NaSnCl3 [R3c, no. 161]; DFT-PBEsol; largest harvesting figure e31,f²/ε 5.1 GPa
Li2YIO6 [R-3, no. 148]; a symmetry test for piezoelectricity; largest harvesting figure e31,f²/ε 0.0 GPa; hydrostatic piezoelectric coefficient 0.0 pC/N; largest piezoelectric shear coefficient 0.0 pC/N; largest coupling of a shear thickness vibration 0.0 %
Zn2(NH2)F3 [P21/m, no. 11]; a symmetry test for piezoelectricity; largest harvesting figure e31,f²/ε 0.0 GPa; hydrostatic piezoelectric coefficient 0.0 pC/N; largest piezoelectric shear coefficient 0.0 pC/N; largest coupling of a shear thickness vibration 0.0 %